Computed values

Formula; Space group; Case; Method; Energy relative to the unstrained cell [meV/atom]; Mean in-plane stress, positive in tension [GPa]
InCuSr₂O₃S; P4/nmm, #129; under biaxial strain of +0.8% in the (001) plane; SevenNet-0 (machine-learned potential); 0.964; 1.143